Calculated properties

When Co2Sr3O4Cl2 in I4/mmm is calculated with r²SCAN+U, the average vibrational frequency of the strontium atoms is 136 cm⁻¹, the average vibrational frequency of the cobalt atoms is 209 cm⁻¹, the average vibrational frequency of the oxygen atoms is 355 cm⁻¹ and the average vibrational frequency of the chlorine atoms is 155 cm⁻¹.
We ran r²SCAN+rVV10 on In2AgPSe2 in I-4m2 and found that its arithmetic mean of the phonon frequencies is 150 cm⁻¹, its Debye temperature from the mean lattice vibrational frequency is 288 K, its largest frequency gap in the phonon band structure is 90 cm⁻¹, its zero-point energy is 28.0 meV per atom and its heat capacity per unit mass at constant volume and 298 K is 0.268 J/g·K.
We ran r²SCAN+rVV10 on magnesium cadmium telluride (MgCd4Te5) in I-4m2 and found that its average vibrational frequency of the magnesium atoms is 228 cm⁻¹, its average vibrational frequency of the cadmium atoms is 95 cm⁻¹ and its average vibrational frequency of the tellurium atoms is 104 cm⁻¹.